compound  system  method  remark  result
dissociation of adsorbed SiH<sub>2</sub>Cl<sub>2</sub> into adsorbed SiHCl<sub>2</sub> and adsorbed H on the Si-terminated (011) surface of PtSi (b < a < c setting) precovered with 15.8 Si per nm²  1.58 nm² cell  optB88-vdW//rev-vdW-DF2  the same calculation in rev-vdW-DF2 missed its lab check on clean surfaces' barriers; the search may have missed a lower arrangement of the layer  reaction barrier measured from the adsorbed reactant 0.68 eV; transition-state energy referenced to the vapor-phase reactant 0.17 eV
reaction Co(CO)<sub>3</sub>(NO)* → Co(CO)<sub>3</sub>* + NO* on Al/Co-terminated CoAl(110) precovered with 4.4 H per nm²  0.91 nm² cell  r2SCAN+rVV10//rev-vdW-DF2  the same calculation in rev-vdW-DF2 missed its lab check on clean surfaces' barriers; the program warned about an electronic state; the slab's lower magnetic state isn't used  reaction barrier measured from the adsorbed reactant 1.02 eV; transition-state energy referenced to the vapor-phase reactant -2.40 eV
HCOOH* → HCOO* + H* on Rh(100)  -  RPBE//rev-vdW-DF2  -  reaction barrier measured from the adsorbed reactant 0.46 eV; transition-state energy referenced to the vapor-phase reactant 0.30 eV
SiH<sub>3</sub>CH<sub>3</sub>(ads) → SiH<sub>2</sub>CH<sub>3</sub>(ads) + H(ads) on Si-terminated NiSi<sub>2</sub>(111), PF<sub>3</sub>-precovered at 1.7 nm⁻²  1.15 nm² cell  optB88-vdW//rev-vdW-DF2  the same calculation in rev-vdW-DF2 missed its lab check on clean surfaces' barriers  reaction barrier measured from the adsorbed reactant 0.90 eV; transition-state energy referenced to the vapor-phase reactant 0.48 eV; coverage-induced shift of the transition-state energy from its clean-surface value, both relative to the gas phase 0.01 eV
the reaction Ru(hfac)2(CO)2* → Ru(hfac)2(CO)* + CO* on Ru(0001) precovered with 5.0 O per nm²  1.59 nm² cell, hfac: hexafluoroacetylacetonate  optB88-vdW//rev-vdW-DF2  the same calculation in rev-vdW-DF2 missed its lab check on clean surfaces' barriers  reaction barrier measured from the adsorbed reactant 0.13 eV; coverage-induced shift of the transition-state energy from its clean-surface value, both relative to the gas phase 0.88 eV
dissociation of adsorbed Si<sub>3</sub>H<sub>8</sub> into adsorbed SiH<sub>3</sub>SiHSiH<sub>3</sub> and H on Br-covered, Si-terminated tetragonal MoSi<sub>2</sub>(112) (6.5 Br nm⁻²)  1.24 nm² cell  optB88-vdW//rev-vdW-DF2  the same calculation in rev-vdW-DF2 missed its lab check on clean surfaces' barriers; the surface itself rearranges; the layer has a lower arrangement that the search missed; the layer rearranges into a higher form than its reference, and a lower one may exist  reaction barrier measured from the adsorbed reactant 1.30 eV
the reaction Mo(N(CH3)2)4* → Mo(N(CH3)2)3* + N(CH3)2* on Mo(321) precovered with 10.8 O per nm²  1.67 nm² cell  rev-vdW-DF2  this method missed its lab check on clean surfaces' barriers; the layer rearranges into a higher form than its reference, and a lower one may exist; the barrier may be far too high, as the path may not begin at the reactant's lowest pose  reaction barrier measured from the adsorbed reactant 0.58 eV
Pt(111): cyclo[CH<sub>2</sub>CH<sub>2</sub>CH<sub>2</sub>CHCH]* → cyclo[CH<sub>2</sub>CH<sub>2</sub>CHCHCH]* + H*  -  RPBE//rev-vdW-DF2  -  reaction barrier measured from the adsorbed reactant 0.89 eV; transition-state energy referenced to the vapor-phase reactant 0.51 eV
reaction AlH2(dmap)* → AlH(dmap)* + H* on Al-terminated Ni2Al3(10-11)  dmap: 1-dimethylamino-2-propoxide  r2SCAN+rVV10//rev-vdW-DF2  the same calculation in rev-vdW-DF2 missed its lab check  reaction barrier measured from the adsorbed reactant 0.65 eV; transition-state energy referenced to the vapor-phase reactant -2.27 eV
the reaction CHCHCCH* → C2H2* + CHC* on Hf/N-terminated HfN(100)  -  r2SCAN+rVV10//rev-vdW-DF2  the same calculation in rev-vdW-DF2 missed its lab check  reaction barrier measured from the adsorbed reactant 1.35 eV
elementary step Al(CH<sub>3</sub>)<sub>2</sub>Cl* → Al(CH<sub>3</sub>)<sub>2</sub>* + Cl* on the Al termination of Al<sub>3</sub>Ti(110) at 6.4 nm⁻² I precoverage  1.4 nm² cell  r2SCAN+rVV10//rev-vdW-DF2  the same calculation in rev-vdW-DF2 missed its lab check on clean surfaces' barriers; the surface itself rearranges; the layer rearranges into a lower form than its reference; an adsorbed state may be short-lived; the layer has a lower arrangement that the search missed; the saddle has no imaginary mode on a rigid slab; counts from the reactant's rearranged layer; the top may be too high, as its layer is in a higher form than the reactant's  reaction barrier measured from the adsorbed reactant 0.77 eV
dissociation of adsorbed CH<sub>3</sub>CH(CH<sub>3</sub>)OH to adsorbed CH<sub>3</sub>CH(CH<sub>2</sub>)OH and H on Ir(111) with 3.1 preadsorbed acetylacetonate ligands per nm²  1.61 nm² cell, acac: acetylacetonate  optB88-vdW//rev-vdW-DF2  the same calculation in rev-vdW-DF2 missed its lab check on clean surfaces' barriers; the layer has a lower arrangement that the search missed; the layer rearranges into a higher form than its reference, and a lower one may exist; the search may have missed a lower arrangement of the layer  reaction barrier measured from the adsorbed reactant 1.47 eV; transition-state energy referenced to the vapor-phase reactant 0.92 eV
loss of one CH<sub>3</sub>CH(CH<sub>2</sub>)CH<sub>3</sub> ligand from Al(CH<sub>3</sub>CH(CH<sub>2</sub>)CH<sub>3</sub>)3Cl* to form Al(CH<sub>3</sub>CH(CH<sub>2</sub>)CH<sub>3</sub>)2Cl* + CH<sub>3</sub>CH(CH<sub>2</sub>)CH<sub>3</sub>* on the aluminum/ruthenium-terminated RuAl(110) facet  -  r2SCAN+rVV10//rev-vdW-DF2  the same calculation in rev-vdW-DF2 missed its lab check; a lower path, on which other bonds change too, may exist; the slab's lower magnetic state isn't used  reaction barrier measured from the adsorbed reactant 0.72 eV
AlH(CH<sub>3</sub>)<sub>2</sub>* → AlH(CH<sub>3</sub>)* + CH<sub>3</sub>* on Al-terminated θ-CuAl<sub>2</sub>(001) with 9.6 preadsorbed Cl atoms per nm²  1.46 nm² cell  RPBE//rev-vdW-DF2  the surface itself rearranges; the layer rearranges into a higher form than its reference, and a lower one may exist; the layer has a lower arrangement that the search missed; the barrier may be too high, as the path starts above the reactants' lowest state; may include a further rebuilding of the surface  reaction barrier measured from the adsorbed reactant 1.36 eV
the reaction CH2OH* → HCHO* + H* on Si-terminated HfSi(210) (axes b < c < a)  -  r2SCAN+rVV10//rev-vdW-DF2  the same calculation in rev-vdW-DF2 missed its lab check  reaction barrier measured from the adsorbed reactant 0.66 eV
reaction TaCp2(NH)* → TaCp2* + NH* on N-terminated ε-TaN(10-11)  -  RPBE//rev-vdW-DF2  -  reaction barrier measured from the adsorbed reactant 0.77 eV
reaction Ni(CH2CHCH2)(Cp)* → Ni(CH2CHCH)(Cp)* + H* on Al/Ni-terminated NiAl(110) precovered with 3.0 (Cp) per nm²  1.64 nm² cell  r2SCAN+rVV10//rev-vdW-DF2  the same calculation in rev-vdW-DF2 missed its lab check on clean surfaces' barriers; the barrier may be too high, as the path starts above the reactants' lowest state  reaction barrier measured from the adsorbed reactant 1.68 eV; transition-state energy referenced to the vapor-phase reactant 1.07 eV
reaction SiN(CH2CH(CH3)(O))(CH3)2* → dmap* + Si* on Ni(111)  dmap: 1-dimethylamino-2-propoxide  rev-vdW-DF2  this method missed its lab check  reaction barrier measured from the adsorbed reactant 0.30 eV
the reaction WCl3* → WCl2* + Cl* on W(110)  -  rev-vdW-DF2  this method missed its lab check; the saddle is mainly another motion than the bond's breaking  reaction barrier measured from the adsorbed reactant 0.41 eV
the reaction HiPr-amd* → iPr-amd* + H* on Al/Cu-terminated η2-CuAl(001) (axes b < c < a)  HiPr-amd: N,N'-diisopropylacetamidine, iPr-amd: N,N'-diisopropylacetamidinate  r2SCAN+rVV10//rev-vdW-DF2  the same calculation in rev-vdW-DF2 missed its lab check; the barrier may be far too high, as the path may not begin at the reactant's lowest pose  reaction barrier measured from the adsorbed reactant 0.99 eV; transition-state energy referenced to the vapor-phase reactant -1.05 eV
*CH<sub>3</sub>C(CH)NH<sub>2</sub> → *CH<sub>3</sub>C(C)NH<sub>2</sub> + *H on the Co/Si-terminated CoSi<sub>2</sub>(110) facet  -  rev-vdW-DF2  this method missed its lab check  reaction barrier measured from the adsorbed reactant 1.33 eV